Simulation summary

r²SCAN+rVV10 + SOC gives Se substituting for Pd in freestanding pentagonal-structured monolayer PdSe<sub>2</sub> (remark: such values missed their lab check) a transition level above valence band (+1/0) of -0.29 eV, a transition level below conduction band (+1/0) of 1.89 eV, a transition level relative to the vacuum level (+1/0) of -5.89 eV, a transition level above valence band (0/-1) of 1.96 eV, a transition level below conduction band (0/-1) of -0.36 eV and a transition level relative to the vacuum level (0/-1) of -3.64 eV.

ωB97M-V/SMD//B3LYP-D4 predicts that aqueous-phase scission of the silicon–oxygen bond in Si(OSiH<sub>3</sub>)(OH)<sub>2</sub>-OH (a molecular model for SiO<sub>2</sub>) by the HF<sub>2</sub>⁻ ion (extra explicit waters: 3, etchant: 1 M, mechanism: associative) (remark: this method missed its lab check) has a Gibbs energy barrier at 25 °C (largest rise from the reactants or any minimum reached first) of 46.1 kJ/mol, a log10 of the Eyring rate per bond in s⁻¹ (25 °C, 1 mol/L of etchant) of 4.7 and a log10 of the second-order Eyring rate constant per bond in L mol⁻¹ s⁻¹ (25 °C, dilute limit) of 4.7.

rev-vdW-DF2//r²SCAN+rVV10 predicts that the reaction O-H* + MoCl5 → O-MoCl4* + HCl at a full inhibitor layer of (dimethylamino)trimethylsilane (bound by SiMe3(NMe2) + H* → SiC3H9* + C2H7N; 0.7 per nm²) on methylated amorphous SiO<sub>2</sub> with 2.8 Si-CH<sub>3</sub>/nm² and 1.4 OH/nm² (model of SiOCH) (lateral cell area: 1.45 nm²) (remark: not checked against measurements; one patch of a glass that a learned potential made; the slab may have a lower form) has a transition-state energy (relative to the separated reactants) of 1.62 eV, an activation barrier (from the adsorbed state) of 2.09 eV, a shift of the transition-state energy by the inhibitor (inhibited less uninhibited surface, each at its best site) of 1.68 eV, a reaction energy (from the separated reactants to the adsorbed products) of 0.76 eV and a reaction energy (from the separated reactants to the separated products) of 0.98 eV.

LAK on r²SCAN geometries predicts that an In atom (bonded to 6 O at 2.12 to 2.29 Å) in amorphous InGaZnO4 (defect-free, quenched sample 4) (remark: such values missed their lab check, which had only other elements; a learned potential made the glass) has a quadrupole coupling C_Q of ¹¹⁵In of 130 MHz.

binary-encounter-Bethe (BEB) theory on Hartree-Fock orbitals with an ωB97M-V threshold gives gaseous Si(OMe)3(StBu) (name: (tert-butanethiolato)trimethoxysilane) (remark: not checked against measurements) an electron-impact ionization rate coefficient (Maxwellian electrons, kT = 2 eV) of 5.6e-16 m³/s, an electron-impact ionization rate coefficient (Maxwellian electrons, kT = 3 eV) of 4.6e-15 m³/s, an electron-impact ionization rate coefficient (Maxwellian electrons, kT = 5 eV) of 3.2e-14 m³/s and an electron-impact ionization rate coefficient (Maxwellian electrons, kT = 10 eV) of 1.8e-13 m³/s.

scalar-relativistic r²SCAN gives an isolated S⁰–Cr⁰ atom pair (different orbitals for different spins, lowest state found) a net number of unpaired spins (1.1 Å apart) of 4, a net number of unpaired spins (1.2 Å apart) of 4, a net number of unpaired spins (1.3 Å apart) of 2, a net number of unpaired spins (1.4 Å apart) of 4, a net number of unpaired spins (1.5 Å apart) of 4 and a net number of unpaired spins (1.6 Å apart) of 4.

PBEsol ΔSCF on r²SCAN geometries predicts that a Hf atom (bonded to 7 O at 2.05 to 2.22 Å; 5.3 Å into the monoclinic HfO2(010) from the electrode's outer plane) in a stack of monoclinic HfO2(010) between Pt(111) electrodes (remark: atoms' shifts narrowly missed their lab check; one small model of the interface; the oxide's binding energies are probably too high) has a difference of the Hf 4f binding energy from that of gaseous HfF4 (the solid's counted from the Fermi level, and the gas's from the vacuum level) of -9.02 eV.

CCSD(T)//ωB97X-D3(BJ) gives the electron-induced breakup of a free Sc(NH<sub>2</sub>) molecule into atomic scandium, the NH<sub>2</sub>⁺ cation and 2 outgoing electrons (remark: not checked against measurements; spin-contaminated) a thermochemical threshold energy at 0 K of 14.92 eV.

r²SCAN with HSE06 band edges predicts that an Au<sub>i</sub> center in ferroelectric orthorhombic HfO<sub>2</sub> (growth conditions chosen to minimise the dopant's formation energy, Au chemical potential 0 eV referenced to the element) (remark: a lower state may be missing; not checked against measurements) has a formation energy with Fermi level at valence band top (charge +3) of 1.18 eV, a formation energy with Fermi level at valence band top (charge +2) of 2.82 eV, a formation energy with Fermi level at valence band top (charge +1) of 4.43 eV, a formation energy with Fermi level at valence band top (charge 0) of 8.01 eV, a formation energy with Fermi level at valence band top (charge -1) of 11.04 eV and a formation energy with Fermi level in mid gap of 7.47 eV.

r²SCAN+rVV10 gives the etch step (*Ge)(*Si)SiCl2 → the surface without it + SiCl2(g) (SiCl2 leaving; once the site has reacted with 1 Cl2; Ge in place of one of the site's Si neighbours) on mono-Cl-terminated Si(100)-(2×1) (one Cl bonded to each dimer atom) (lateral cell area of 1.18 nm²) (remark: this method missed its lab check on desorption; includes the strain of a crowded layer) a reaction energy (to the separated products) of 1.46 eV.

vdW-DF2 gives benzaldehyde adsorbed on Mo(110), with half a layer of O in threefold hollows (2×1) (molecular adsorption, coverage 0.89 nm⁻²) a shortest bond from adsorbate O to surface Mo of 2.13 Å.

LAK ΔSCF on r²SCAN geometries predicts that an O atom (neighbours Ga at 1.84 Å (which has 4 O), Ga at 1.84 Å (4 O), Zn at 2.05 Å (4 O); 2.13 Å from the defect) at an O vacancy (charge +2; the missing O was bonded to 1 Ga and 2 Zn; nearest metals Ga at 1.9 Å, Zn at 2.9 Å, Ga at 2.9 Å, Zn at 3.0 Å and Zn at 3.1 Å) in amorphous GaZnO_x (Ga/Zn = 2/1) (remark: not checked against measurements; a learned potential made the glass; without the cell's charged background, about 0.2 eV higher per unit of positive charge) has a core-level O 1s binding-energy shift (relative to its element's mean in the defect-free film) of 0.27 eV.

PBEsol + Landauer transport predicts that the hcp Ru(0001) / fluorite PtAl2(110) junction (listed from the bottom up, matched at 15:4 surface cells, strained by up to 1.5%, close-packed rows parallel) (remark: the same calculation in r2SCAN missed its lab check on sharp joins of pure metals; an idealized interface; a lower structure may exist) has a specific resistance of 1.58 fΩ m², a mean electron reflection probability (incident from the lower Ru) of 75.2 %, a mean electron reflection probability (incident from the upper PtAl2) of 55.1 % and a Landauer conductance per area of 0.4114 ×10¹⁵ S/m².

r²SCAN+rVV10 predicts that a free-standing (-201) film of 6 cation layers cut from β (C2/m) Ga2O3 (indexed on a 12.2 × 3.0 × 5.8 Å cell, 2×1 cell, with 1 NH3 taken up on each face per 45 Å² cell) (remark: not checked against measurements) has a surface energy (mean of both faces, relative to the crystal and free NH3 at 0 K) of 0.81 J/m2, an energy relative to the bulk β (C2/m) phase and free NH3 at 0 K of 188.2 meV per cation and an energy change from the bare film (per NH3 taken up, negative if favorable) of -1.355 eV.

ωB97M-V//r²SCAN+rVV10 predicts that the reaction O-H* + Ti(OiPr)4 → O-Ti(OiPr)3* + iPrOH (first ligand exchange) on Ge(100)-2×1 covered by OH and H (one each per dimer), same-side OH arrangement along the dimer row (1.28 nm² slab cell) (remark: not checked against measurements) has an adsorption energy before reaction (negative if bound) of -1.35 eV, a reaction energy (from the separated reactants to the separated products) of -0.90 eV, a reaction energy (from the separated reactants to the separated products, at the best site found) of -0.97 eV, a reaction energy (from the separated reactants to the adsorbed products, before desorption) of -1.45 eV and a desorption energy of the gaseous product of 0.55 eV.

PBE0-D3(BJ) predicts that the gas-phase reaction Sn(dmae)2 → Sn(dmae) + dmae (dmae: 2-dimethylaminoethoxo) has a Sn-O distance to the leaving ligand in the reactant of 2.059 Å, a Sn-N distance to the leaving ligand in the reactant of 2.500 Å, a total Wiberg-Mayer bond order to the leaving ligand of 0.92, a Bader charge on the leaving ligand in the reactant of -0.64 e and an electronic dissociation energy to unrelaxed fragments of 408 kJ/mol.

transition-state theory with Eckart tunneling on CCSD(T)//ωB97X-D3(BJ) (ωB97X-V for some structures) predicts that the gas-phase reaction MoOF4 + SiH3OH → Mo(OSiH3)(OH)F4 (second reactant: a molecular model of a lone silanol, in its smallest model; surface modeled: silica) (remark: not checked against measurements; its basis overbinds saddles with such heavy atoms, so the barrier is probably too low) has a log10 of the rate constant in cm³ molecule⁻¹ s⁻¹ (100 °C, high-pressure limit) of -28.1, a log10 of the rate constant in cm³ molecule⁻¹ s⁻¹ (200 °C, high-pressure limit) of -25.4, a log10 of the rate constant in cm³ molecule⁻¹ s⁻¹ (300 °C, high-pressure limit) of -23.6 and a log10 of the rate constant in cm³ molecule⁻¹ s⁻¹ (400 °C, high-pressure limit) of -22.2.

transition-state theory on rev-vdW-DF2//r²SCAN+rVV10 (no better than guessing on published processes) gives the initial uptake of MoCl5 after the inhibitor 3-hexyne (100 Pa; a full layer wherever it stays) on bare Ru(0001) vs. a-SiO<sub>2</sub> (4.1 OH/nm²) (p<sub>precursor</sub> = 10 Pa) (remark: this method missed its lab check on sticking probabilities; first steps on ideal surfaces, not a film's selectivity; one patch of a glass that a learned potential made; the limits are for a further step that takes 1 s or no time; the slab has a lower form; this approach missed its lab check on selectivity; uptake on Ru(0001) is rough; uptake on SiO2 may be too low) a lower limit of log10 of the uptake rate on Ru(0001) over that on SiO2 (250 °C) of -3.8, a lower limit of log10 of the uptake rate on Ru(0001) over that on SiO2 (400 °C) of -6.0, a lower limit of log10 of the uptake rate on Ru(0001) over that on SiO2 (550 °C) of -7.4, a upper limit of log10 of the uptake rate on Ru(0001) over that on SiO2 (250 °C) of 0.5, a upper limit of log10 of the uptake rate on Ru(0001) over that on SiO2 (400 °C) of 0.2 and a upper limit of log10 of the uptake rate on Ru(0001) over that on SiO2 (550 °C) of -0.1.

harmonic transition-state theory on RPBE//rev-vdW-DF2 gives Ru(CH₃)Cl₃* dissociation into RuCl₃* and CH₃* on Ru(0001) (remark: further bonds break past the saddle) a log10 of the forward rate constant in s⁻¹ (200 °C) of 7.8, a log10 of the forward rate constant in s⁻¹ (300 °C) of 8.7, a log10 of the forward rate constant in s⁻¹ (400 °C) of 9.4 and a log10 of the backward rate constant in s⁻¹ (300 °C, per site at unit coverages) of 7.9.

ωB97M-V//ωB97X-D3(BJ) gives the Co(CO)<sub>3</sub>⁺ + F dissociation pathway of isolated CoF(CO)<sub>3</sub>⁺ (remark: not checked against measurements; a ground state's spin is unsure) a dissociation energy at 0 K of 3.21 eV.

ωB97M-V without VV10//ωB97X-D3(BJ) gives gaseous As(OEt)2 (name: diethoxoarsenic) (remark: not checked against measurements) a mean static electronic polarizability of 13.6 Å³.

LAK on r²SCAN geometries predicts that an In atom (bonded to 6 O; to 5 O without the defect; 2.47 Å from the defect) at interstitial H (charge -1; as a hydroxyl; nearest metals Zn at 2.4 Å, In at 2.5 Å, Zn at 2.6 Å, In at 2.6 Å and Zn at 2.8 Å) in amorphous InZnO_x (In/Zn = 1/3) (remark: such values missed their lab check, which had only other elements; a learned potential made the glass; metals trap two of the electrons, and in HSE06 such forms are almost never as stable as charge +1; includes a lasting rearrangement of the glass) has a quadrupole coupling C_Q of ¹¹⁵In of 132 MHz.

r²SCAN+rVV10 gives the reaction Ge2H6(g) → Ge2H5* + H* (dissociative adsorption; Ge2H5 goes to the Ge atom and H to the Si atom) at neighbouring atoms of two dimers in one row (bare Si and bare Ge) on clean Si(001)-2×1 (2.36 nm² cell) a length of the new Ge-Ge bond in the product of 2.43 Å and a length of the new H-Si bond in the product of 1.50 Å.

HSE predicts that a dangling bond of Si3≡C• type near the SiO<sub>2</sub>/4H-SiC(1-100) interface (1.4 Å into the 4H-SiC from interface 2) (remark: one site in one model; one charge is only metastable; this method failed its lab check) has a transition level above valence band of 4H-SiC (+1/0) of -0.20 eV, a transition level below conduction band of 4H-SiC (+1/0) of 3.33 eV, a transition level above valence band of amorphous SiO2 (+1/0) of 2.30 eV and a transition level below conduction band of amorphous SiO2 (+1/0) of 5.17 eV.